DFT results

## Cs3H(SH)2 [C2/m]
HSE06 results
calculated least direct gap: 3.76 eV

## Cs2PdBr4 [P4/mmm]
HSE06 results
calculated least direct gap: 2.82 eV

## BaCu2O2 [Fmmm]
HSE06 results
calculated least direct gap: 1.77 eV
density: 6.51 g/cm³
energy above competing phases: 161 meV/atom

## ScF3 [Pnma]
r²SCAN results
calculated least direct gap: 6.56 eV

## Li4TeO5 [P-1]
HSE06 results
calculated least direct gap: 5.08 eV

## GaVO4 [I41md]
r²SCAN results
calculated least direct gap: 1.00 eV

## CaBe3O4 [P-62c]
r²SCAN results
calculated least direct gap: 4.44 eV

## Rb2Se3 [Cmc21]
HSE06 results
calculated least direct gap: 1.68 eV